When TaBr<sub>2</sub>/TaSi<sub>2</sub>(10-12) (Si-terminated) is calculated with rev-vdW-DF2, the minimum bond length from adsorbed-species tantalum to surface silicon is 2.56 Å, the nearest-neighbour distance from adsorbate Ta to surface Ta is 3.06 Å, the minimum bond length from adsorbed-species bromine to surface tantalum is 2.79 Å and the longest tantalum-bromine bond length in the adsorbate is 2.69 Å.